Computed values

## cubic KSrHfBiO6 (space group F-43m), +1.5% equibiaxial strain in (111)
BLYP results
calculated smallest direct gap: 1.113 eV

## trigonal ordered TlAlS0.5Se1.5 (space group P3m1), ε_[1-100] = -2.4%, uniaxial
r²SCAN+rVV10 results
calculated smallest direct gap: 1.057 eV